Calculated properties

Rh2O3 in Fddd / DD-r2SCANH with spin-orbit coupling / smallest vertical gap relative to the band gap Eg, both from DD-r2SCANH 0.08 eV
Bi2O2Se in I4/mmm / DD-r2SCANH with spin-orbit coupling / smallest vertical gap relative to the band gap Eg, both from DD-r2SCANH 0.85 eV
K3SbS4 in I-43m / DD-r2SCANH with spin-orbit coupling / smallest vertical gap relative to the band gap Eg, both from DD-r2SCANH 0.14 eV
Al2Ca2O5 in Pmc21 / DD-r2SCANH / smallest vertical gap relative to the band gap Eg, both from DD-r2SCANH 0.00 eV
MgCeF6 in Fm-3m / DD-r2SCANH with spin-orbit coupling / smallest vertical gap relative to the band gap Eg, both from DD-r2SCANH 0.00 eV
CsAg2TaS4 in I-42m / DD-r2SCANH with spin-orbit coupling / smallest vertical gap relative to the band gap Eg, both from DD-r2SCANH 0.00 eV
rocksalt RbBr / DD-r2SCANH with spin-orbit coupling / smallest vertical gap relative to the band gap Eg, both from DD-r2SCANH 0.00 eV
TlBa2TaO6 in Fm-3m / DD-r2SCANH with spin-orbit coupling / smallest vertical gap relative to the band gap Eg, both from DD-r2SCANH 0.35 eV
CsHSO4 in P1 / DD-r2SCANH with spin-orbit coupling / smallest vertical gap relative to the band gap Eg, both from DD-r2SCANH 0.00 eV
BeP2O6 in C2/m / DD-r2SCANH / smallest vertical gap relative to the band gap Eg, both from DD-r2SCANH 0.00 eV
AlNaK2P2 in Ibam / DD-r2SCANH / smallest vertical gap relative to the band gap Eg, both from DD-r2SCANH 0.29 eV
AlN / DD-r2SCANH / smallest vertical gap relative to the band gap Eg, both from DD-r2SCANH 0.00 eV
Sr2VN3 in C2/c / DD-r2SCANH with spin-orbit coupling / smallest vertical gap relative to the band gap Eg, both from DD-r2SCANH 0.00 eV
Cs2P4O11 in C2 / DD-r2SCANH with spin-orbit coupling / smallest vertical gap relative to the band gap Eg, both from DD-r2SCANH 0.09 eV
Li4H2B4O9 in C2 / DD-r2SCANH / smallest vertical gap relative to the band gap Eg, both from DD-r2SCANH 0.09 eV
PaO2Cl in Cmcm / DD-r2SCANH with spin-orbit coupling / smallest vertical gap relative to the band gap Eg, both from DD-r2SCANH 0.19 eV
Cs2SiF6 in P63mc / DD-r2SCANH with spin-orbit coupling / smallest vertical gap relative to the band gap Eg, both from DD-r2SCANH 0.03 eV
BPO4 in C2221 / DD-r2SCANH / smallest vertical gap relative to the band gap Eg, both from DD-r2SCANH 0.00 eV
cubic perovskite RbMgF3 in Pm-3m / DD-r2SCANH with spin-orbit coupling / smallest vertical gap relative to the band gap Eg, both from DD-r2SCANH 0.04 eV
orthorhombic BaSiO3 / DD-r2SCANH with spin-orbit coupling / smallest vertical gap relative to the band gap Eg, both from DD-r2SCANH 0.13 eV
TiP2S6 in R3 / DD-r2SCANH / smallest vertical gap relative to the band gap Eg, both from DD-r2SCANH 0.07 eV
RbClO3 in R3m / DD-r2SCANH with spin-orbit coupling / smallest vertical gap relative to the band gap Eg, both from DD-r2SCANH 0.00 eV
LiBeCO3F in R3 / DD-r2SCANH / smallest vertical gap relative to the band gap Eg, both from DD-r2SCANH 0.29 eV
CuPbO2Br in Cmcm / DD-r2SCANH with spin-orbit coupling / smallest vertical gap relative to the band gap Eg, both from DD-r2SCANH 0.18 eV